Simulation summary

Compound & Space group & Case & Theory & Remark & Surface energy [J/m²] & expt. \\
\hline
chalcopyrite AgAlSe2(110) surface & I-42d, no. 122 & thickness t = 10.4 Å & GGA-PBEsol & - & 0.38 & - \\
TiAuAg2 intermetallic & P4/mmm, no. 123 & (110) surface plane, thickness t = 4.8 Å & SevenNet-0 (machine-learned potential) & - & 0.66 & - \\
LaAu & Cmcm & (010) surface, 5.7 Å film & PET-OMat-S (machine-learned potential) & - & 0.54 & - \\
hafnium oxide HfO2 & C2/m, no. 12 & (100) surface plane, thickness t = 12.6 Å & MACE-MPA-0 (machine-learned potential) & - & 1.62 & - \\
Au(111) surface & Fm-3m, no. 225 & thickness t = 16.8 Å & EAM (force field) & - & 0.79 & Au (Fm-3m): mean surface energy 1.41 J/m² (at melting point, in vacuum, zero creep) \\
Pt2GeSi(100) surface & Pmma, no. 51 & thickness t = 7.5 Å & PET-OMAD-S (machine-learned potential) & - & 0.72 & - \\
RuCoAl2 intermetallic & P4/mmm, no. 123 & (110) surface plane, thickness t = 6.2 Å & GGA-PBEsol & - & 2.48 & - \\
niccolite (NiAs) & - & (10-10) surface plane, thickness t = 15.6 Å & r²SCAN+rVV10 & doubtful: it includes the strain energy of another functional's geometry & 1.17 & - \\
zinc-blende AlAs & F-43m & (110) surface, 18.1 Å film & MS2 & doubtful: it includes the strain energy of another functional's geometry & 0.90 & - \\
barium silver antimonide Ba2AgSb & Fm-3m, no. 225 & (110) surface plane, thickness t = 11.8 Å & PET-MAD-S 1.6 (machine-learned potential) & - & 0.49 & - \\
CoAuAl3 intermetallic & P3m1, no. 156 & (11-20) surface plane, thickness t = 8.2 Å & DFT-LDA & - & 1.69 & - \\
zincite (ZnO) & - & (10-10) surface plane, thickness t = 11.2 Å & GGA-PBEsol & - & 1.01 & - \\
Cd4SeTe3 & Cm & (010) surface, 6.9 Å film & MACE-MPA-0 (machine-learned potential) & - & 0.17 & - \\
indium aluminum phosphide In2AlP3 & Cc, no. 9 & (010) surface plane, thickness t = 3.5 Å & DFT-LDA & - & 0.65 & - \\
GaInAsSb(11-20) surface & R3m, no. 160 & thickness t = 4.3 Å & GGA-PBE & doubtful: it includes the strain energy of another functional's geometry & 0.34 & - \\
zinc-blende GaAs(110) surface & - & thickness t = 12.2 Å & bond-order (force field) & - & 1.09 & surface energy 0.87 J/m² ((110) face, fracture energy, fracture experiments) \\
lanthanum titanium silicide LaTiSi2 & Pmn21, no. 31 & (100) surface plane, thickness t = 7.5 Å & PET-MAD-S 1.6 (machine-learned potential) & - & 1.17 & - \\
AuAl & Pnma & (001) surface, 6.3 Å film & MACE-MPA-0 (machine-learned potential) & - & 0.96 & - \\
Heusler VMn2Al(110) surface & Fm-3m, no. 225 & thickness t = 6.2 Å & SevenNet-0 (machine-learned potential) & - & 2.29 & - \\
TaNbRu2 intermetallic & P4/mmm, no. 123 & (110) surface plane, thickness t = 10.7 Å & PET-MAD-S 1.6 (machine-learned potential) & - & 2.60 & - \\
Ni2Cu3 intermetallic & C2/m, no. 12 & (001) surface plane, thickness t = 4.0 Å & GGA-PBE & - & 2.29 & - \\
CoCu2 intermetallic & I4/mmm, no. 139 & (001) surface plane, thickness t = 16.5 Å & GGA-PBEsol & - & 1.88 & - \\
beta-Ge3N4(0001) surface & P63/m, no. 176 & thickness t = 4.6 Å & GGA-PBEsol & - & 2.24 & - \\
PtAl & P4/mmm & (110) surface, 13.7 Å film & GGA-PBE & - & 0.82 & - \\
manganese gallium boride Mn2GaB & Pmn21, no. 31 & (010) surface plane, thickness t = 6.5 Å & GGA-PBEsol & - & 1.74 & - \\
cobalt nickel arsenide CoNiAs2 & P-3m1, no. 164 & (11-20) surface plane, thickness t = 7.2 Å & optB86b-vdW & doubtful: it includes the strain energy of another functional's geometry & 1.32 & - \\
orthorhombic LaLuO3(100) surface & - & thickness t = 11.8 Å & GGA-PBE & doubtful: it includes the strain energy of another functional's geometry & 0.99 & - \\
barium lanthanum gallium oxide BaLaGaO4 & I4mm, no. 107 & (100) surface plane, thickness t = 6.0 Å & CHGNet 0.3.0 (machine-learned potential) & - & 0.83 & - \\
magnesium zinc oxide MgZnO2 & R3m, no. 160 & (11-20) surface plane, thickness t = 6.5 Å & SevenNet-0 (machine-learned potential) & - & 1.12 & - \\
ZnSiCS(11-20) surface & R3m, no. 160 & thickness t = 8.2 Å & PBE+D3(BJ) & doubtful: it includes the strain energy of another functional's geometry & 1.14 & - \\
PrNi2B2C(100) surface & I4/mmm, no. 139 & thickness t = 3.6 Å & GGA-PBEsol & - & 2.18 & - \\
zirconium titanium oxide ZrTiO4 & Pmc21, no. 26 & (110) surface plane, thickness t = 7.1 Å & MACE-MPA-0 (machine-learned potential) & doubtful & 0.43 & - \\